DFT results

| Compound | Case | Functional | Remark | E_m^vac along [11-4] for Ge [eV] |
|---|---|---|---|---|
| Ge self-diffusion along the Σ9 (221)[1-10] symmetric tilt grain boundary in diamond-cubic Ge | charge 0 | DD-PBE0 | not checked against measurements; its electronic state is unsure | 0.45 |